crystal; symmetry; system; experiment; method; result
AgCuGe; Pnma; -; -; r2SCAN; net magnetic moment μ 0.0 μB/atom
Bi4MgNi2; Cmcm; -; -; r2SCAN+rVV10; calculated energy band gap 0.0 eV
strontium acetylide; C2/m; -; SrC2 (tetragonal, I4/mmm): formation enthalpy -84.5 kJ/mol (298 K); the RPA on formation and cohesion (on r2SCAN's orbitals); "RPA cohesive energy 5.49 eV per atom; ΔEf^RPA -0.24 eV per atom"
Be2Mn9Nb6Zr2; P-6m2; no spin; -; r2SCAN; ΔHf 0.1 eV per atom
Al4As2Se3; Pnma; -; -; r2SCAN+rVV10; calculated energy band gap 1.6 eV
MoSi; Pm-3m; (110) face; -; r2SCAN; surface energy 1.4 J/m^2
AlCr2SnTi4; I-42d; -; -; PBEsol+DMFT at 600 K with a fixed double counting; magnetic-ion share of the DMFT DOS at the gap edge where that share is smaller (0 if gapless or if a wide band sets the gap) 0.00 %
Mg2MnO6Sn; P-1; -; -; r2SCAN+U+rVV10; "mass density 5.07 g/cm3; energy relative to competing phases 32 meV/atom"
Co2S4Ti; P-3m1; -; -; r2SCAN; "shear elastic modulus 15 GPa; E-modulus 39 GPa"
Zr2TiN4; Pbam; -; -; r2SCAN; atomic volume 11 Å³/atom
B3MnRu3Tc3; P63mc; -; -; PBEsol; bulk elastic modulus 307 GPa
ClF3Te; P41; -; -; r2SCAN+rVV10; "mass density 3.38 g/cm3; energy relative to competing phases 48 meV/atom; cohesive energy of the solid 3.15 eV per atom"